DFT results

rhombohedral aluminum monoxycarbide (R-3m, rhombohedral) by DFT (r2SCAN) => gravimetric heat capacity at constant volume (298 K) 0.802 J/(g K)